Simulation summary

| Crystal | Space group | Case | Method | Elastic stiffness c44 [GPa] | Poisson's ratio (Voigt–Reuss–Hill average) | Polycrystalline P-wave velocity [km s⁻¹] | Aggregate shear-wave velocity VS [km s⁻¹] | Debye temperature (elastic) [K] |
|---|---|---|---|---|---|---|---|---|
| PdCu2Li2 | R-3m | on the lattice of PdCu2Zn2 | PET-OMat-S (machine-learned potential) | 16.54 | 0.349 | 3.525 | 1.700 | 239.2 |